Simulation summary

ordered Hf₀.₅Zr₀.₅O₂ (Pc, No. 7), hydrogen interstitial defect paired with a substitutional silicon impurity at the hafnium site, polar orthorhombic phase, Hf and Zr in alternate (001) planes, charge 0, spin 1/2, about C1 symmetry, nucleus: O with 1 Si at 1.64 Å, 1 Hf at 2.21 Å and 1 Zr at 2.22 Å, 1.64 Å from the atom with the most spin by r2SCAN on HSE06 geometries (remark: this charge is never the stable one; in a test radical the isotropic part was over 25% off the all-electron value) → isotropic ¹⁷O hyperfine coupling a -59.0 MHz, axial ¹⁷O hyperfine coupling b (A∥ = a + 2b) -12.5 MHz
O_3≡Si• defect near the SiO₂/Si(001) interface (model 3), 3.6 Å into the amorphous SiO2 from interface 2, total charge 0, reaction: Si-H + HCl → Si-Cl + H2 by r2SCAN+rVV10 + transition-state theory with a kT/h prefactor (remark: one path at one site in one model; not checked against measurements) → log10 of the zero-point-corrected forward rate per second (at 125 °C) -6.0, log10 of the zero-point-corrected forward rate per second (at 400 °C) 2.0, log10 of the zero-point-corrected reverse rate per second (at 125 °C) -13.3, log10 of the zero-point-corrected reverse rate per second (at 400 °C) -2.3
reaction Ir(C2H4)2(acac)* → Ir(C2H4)(acac)* + C2H4* on Ir(111) precovered with 5.0 C2H5 per nm², 1.61 nm² cell, acac: acetylacetonate by RPBE//rev-vdW-DF2 (remark: any barrier to entering the layer is left out; DFT didn't follow the whole path) → energy of the transition state relative to the gas-phase reactant 4.29 eV
wurtzite ZnO containing 8.33 at.% calcium relative to total cations, (0001) film, equibiaxial strain -2%, one SQS realization (Zn₄₄Ca₄O₄₈), lowest unconstrained path found for polarization switching in 48 f.u. by r2SCAN+rVV10 → volume per cation site (at the transition state) 24.29 Å³, c/a ratio (at the transition state) 1.703, computed band gap (at the transition state) 1.38 eV
theta-Al2O3 (C2/m), vacancy of Al next to interstitial H, charge 0, spin 1, on the Al site with 4 O at a mean 1.77 Å, about C1 symmetry, nucleus: O with 3 Al at 1.80 to 1.94 Å, 4.78 Å from the atom with the most spin by DD-PBE0 on HSE06 geometries → isotropic ¹⁷O hyperfine coupling a -28.6 MHz, axial ¹⁷O hyperfine coupling b (A∥ = a + 2b) -38.7 MHz, quadrupole coupling eQVzz/h of ¹⁷O -6.61 MHz, net spin on the atom (in its Voronoi cell) 0.466 electrons
inward diffusive transport of carbon at the stepped (211)-oriented Rh surface, 1.4 C/nm², most stable site at depth ≤ 2.15 Å → most stable site at 2.15–4.3 Å depth by RPBE + harmonic transition-state theory on rescaled rev-vdW-DF2 geometries and vibrations (remark: the same calculation in rev-vdW-DF2 missed its lab check) → log10 of the rate constant in s⁻¹ (200 °C) -7.3, log10 of the rate constant in s⁻¹ (300 °C) -3.7, log10 of the rate constant in s⁻¹ (400 °C) -1.3
elementary step TiI₄* + SiCl₃* → TiI₃* + SiCl₃I* on Si/Ti-terminated Ti₅Si₃(0001) by RPBE//rev-vdW-DF2 (remark: this method puts whole depositions too far uphill; the program warned about an electronic state) → reaction energy (each species adsorbed separately) -0.06 eV
the reaction Mo(N(CH3)2)3* → Mo(N(CH3)2)2* + N(CH3)2* on Mo/Si-terminated tetragonal MoSi2(110) by harmonic transition-state theory on r2SCAN+rVV10//rev-vdW-DF2 (remark: the same calculation in rev-vdW-DF2 missed its lab check on barriers) → log10 of the forward rate constant in s⁻¹ (200 °C) 2.1, log10 of the forward rate constant in s⁻¹ (300 °C) 3.9, log10 of the forward rate constant in s⁻¹ (400 °C) 5.1, log10 of the backward rate constant in s⁻¹ (300 °C, per site at unit coverages) 4.0
Nb₄N₃ (I4/mmm, No. 139), oxygen trapped by the niobium vacancy, minimum-energy site among the crystallographically distinct Nb positions by r2SCAN (remark: not checked against measurements; the lowest interstitial has a host atom off its site, which may take a high barrier to reach; in the undisturbed crystal it would dissolve less, bind to vacancies more strongly and perhaps move faster) → log10 of the vacancies per host atom needed to trap half of the O (100 °C) -19.1, log10 of the vacancies per host atom needed to trap half of the O (400 °C) -10.5, log10 of the vacancies per host atom needed to trap half of the O (800 °C) -6.5
MgAl2O4 spinel (Fd-3m), Ba on Al's site by DD-RSH-CAM (remark: a lower state may be missing; the host's gap may be too wide; this method missed its lab check) → transition level above valence band (+2/+1) 1.74 eV, transition level below conduction band (+2/+1) 7.50 eV, transition level above valence band (+1/0) 2.57 eV, transition level below conduction band (+1/0) 6.66 eV, transition level above valence band (0/-1) 2.96 eV, transition level below conduction band (0/-1) 6.27 eV
protolytic elimination of HCl from InCl₂I + HI to form InClI₂ in the gas phase by PBE0-D3(BJ)//ωB97X-D3(BJ) (remark: the same calculation in ωB97M-V missed its lab check on activation energies) → activation enthalpy at 298 K (from separated reactants, singlet path) -28.5 kJ/mol
NiAl(110) (clean surface), surface Al atom (bonded to 6 Ni and 2 Al, and to O of the adsorbate; 0.2 Å above the adsorbate-free surface's top heavy atom) beside intact adsorbed WOCl4, coverage = 1.08/nm2 by r2SCAN ΔSCF on r2SCAN+rVV10 geometries (remark: its lab check passed, but had no case like this; partly dissociated, with a bond stretched by over 18%) → core-level Al 2p3/2 binding-energy shift (relative to the substrate's own line) 0.48 eV, initial-state part of the Al 2p3/2 shift (relative to the substrate's own line) 0.48 eV, final-state (screening) part of the Al 2p3/2 shift (relative to the substrate's own line) 0.00 eV